DFT results

r²SCAN run on Cs2SrSnO4 (space group I-4) finished: mean atomic volume = 23.5 A^3/atom
r2SCAN+rVV10 run on BiY₆Sb₂Se₃ (space group C2/m, #12) finished: average interband ε₂ between 800 and 2500 nm = 6.4